Calculated properties

monoclinic ZrO2, Nb-vacancy pair (Nb_Zr–Va_O), charge -2, spin 1/2, on the O site with 4 Zr at a mean 2.21 Å, about C1 symmetry, nucleus: Zr with 6 O at 2.11 to 2.24 Å, 3.12 Å from the atom with the most spin by HSE06 (remark: hardly checked against measurements for such a metal; the isotropic part lacks core polarization) => axial ⁹¹Zr hyperfine coupling b (A∥ = a + 2b) 3.71 MHz
ordered Hf0.5Zr0.5O2 (Pc), W-vacancy pair (W_Hf–Va_O), polar orthorhombic phase, Hf and Zr in alternate (001) planes, charge 0, spin 1, on the O site with 2 Hf and 2 Zr at a mean 2.19 Å, about C1 symmetry, nucleus: Zr with 6 O at 2.04 to 2.36 Å, 3.3 Å from the atom with the most spin by PBEsol on HSE06 geometries (remark: hardly checked against measurements for such a metal; the isotropic part lacks core polarization) => axial ⁹¹Zr hyperfine coupling b (A∥ = a + 2b) 0.64 MHz